Computed values

When cubic Hf₄Co₇Ge₆ in #229 is calculated with r2SCAN+SOC, the density of states within about 0.4 eV of the Fermi level is 0.484 states/eV per atom. We ran HISS+SOC on rhombohedral ordered In₀.₅Ga₀.₅P(112̄0) surface in #166 (6.0 Å thin film) and found that its electron affinity is 4.58 eV. When tetragonal VCr₂CoRh₄ in #139 is calculated with SevenNet-0 (machine-learned potential), the shear modulus (Hill average) is 45.78 GPa, the Young's modulus (Hill average) is 128.2 GPa, the elastic constant C11 is 314.6 GPa, the elastic constant C12 is 105.5 GPa, the elastic constant C13 is 212.4 GPa and the elastic constant C33 is 280.9 GPa. When a neutral Sr interstitial in SrPd4Si2 in P42/mnm (28-atom cell, from the pure elements) is calculated with DFT-HSE06 (remark: doubtful: it includes the strain energy of another functional's geometry), the formation energy is 2.46 eV. We ran DFT-PBEsol on tetragonal Ba₂Cd(110) surface in #139 (11.9 Å thin film) and found that its surface energy is 0.42 J/m². We ran DFT-HSE06 on Ruddlesden-Popper Sr2HfO4 in I4/mmm and found that its volume is 15.1 Å³ per atom. When the (110) surface of LaPt2SnP in P4/nmm (8.9 Å film) is calculated with DFT-HSE06, the work function is 4.06 eV. We ran PBE0-1/3 on V(Se)⁰ in tetragonal KTl₂TaSe₄ in #121 (32 atoms/cell) and found that its calculated gap between filled and empty levels is 2.166 eV. When the (11-20) surface of InSnBr3 in R3c (11.9 Å film) is calculated with DFT-PBEsol, the mean distance to the nearest neighbour is 2.828 Å, the distance between the film's outermost nuclei is 10.18 Å and the shortest distance between two atoms is 2.647 Å. When tetragonal La₂AuSb₄ in #115 is calculated with DFT (LDA), the density of states within about 0.4 eV of the Fermi level is 0.472 states/eV per atom. We ran DFT-PBEsol on orthorhombic La₂Ni₃Pd₄ in #69 and found that its volume is 16.5 Å³ per atom. When Cd substituting for In in La4RhIn in C2/c (1 in 4) is calculated with DFT-PBEsol, the substitution energy is 0.55 eV.